DFT results

Task: estimate the PBEsol result for a (10-10)-oriented surface of Mg-Mn-Ga compound Mg6MnGa2 (P-62m, No. 189) (13.9 Å thick) (remark: not the ground state).
Answer: electronic DOS in a window of about ±0.2 eV centered on the Fermi energy 0.634 states/eV per atom and highest spin moment of any atom 3.412 Bohr magnetons

Task: estimate the LDA result for a (10-10)-oriented surface of Ag-Cu compound Ag5Cu4 (P31m, No. 157) (12.4 Å thick).
Answer: electronic DOS in a window of about ±0.2 eV centered on the Fermi energy 0.288 states/eV per atom

Q: What does r2SCAN give for the Ti-Co compound Ti4Co (I4/m, No. 87)?
A: The electronic DOS in a window of about ±0.2 eV centered on the Fermi energy is 1.195 states/eV per atom.

Task: estimate the WC result for the Sr-Au-Bi compound Sr2Au2Bi (Cmmm, No. 65).
Answer: electronic DOS in a window of about ±0.2 eV centered on the Fermi energy 0.280 states/eV per atom